First-principles data

r2SCAN meta-GGA predicts that BaZrIrAl [F-43m] (remark: doubtful: the gap is so narrow that the bands may be crossed or inverted) has a calculated direct band gap of 0.722 eV. PET-MAD-S 1.6 (machine-learned potential) gives ZnCdHg4S2Se4 [Cm] (+4.5% biaxial strain in the (100) plane) a V/N of 28.2 A^3/atom. AM05 predicts that Sr2Pb3O8 [No. 12] has a V/N of 16.7 A^3/atom. HISS predicts that Mn3Cu3Se8 [No. 166] (magnetic ordering: UUD) has a calculated bandgap energy of 0.00 eV. HSE06 hybrid DFT predicts that TaW4Cr4 [No. 139] has a V/N of 14.1 A^3/atom. SCAN+rVV10 predicts that Ga5N2PAs2 [No. 44] has a calculated bandgap energy of 0.00 eV. r2SCAN meta-GGA gives Sc5PdGe4 [No. 123] a mean density of states in a window of roughly ±0.2 eV centred on EF of 0.720 states/eV per atom. HSE06 hybrid DFT gives K2InBiI6 [R3] a calculated bandgap energy of 1.88 eV. HSE06 hybrid DFT predicts that MgZrGa6 [No. 12] (C2/m-type ordering) (remark: doubtful: it includes the strain energy of another functional's geometry) has a ΔE vs. P4/mmm order of -1.110 meV per atom. PET-OMat-S (machine-learned potential) gives Co2PdPt2 [C2/m] a minimum optical phonon frequency ω_min at the Γ point (imaginary modes negative) of 84.63 cm^-1. HSE06 hybrid DFT predicts that Pb2Zn3S5 [R3m] (at 4.5 GPa) has a lattice parameter a of 3.819 Å, a lattice constant c of 55.02 Å, a calculated density of 5.525 g/cm^3, a mean nearest-neighbour distance of 2.393 Å, a min. Zn–1NN distance of 2.288 Å and a largest Zn–ligand distance in the first coordination shell of 2.399 Å. r2SCAN meta-GGA predicts that NbCoCu4 [No. 216] (remark: doubtful: a missing or small moment may come from starting with too little spin, or none) has a calculated density of 9.162 g/cm^3, a mean nearest-neighbour distance of 2.479 Å, a lattice parameter a of 6.652 Å and an average of the 16 shortest interatomic distances from the Co site of 2.787 Å.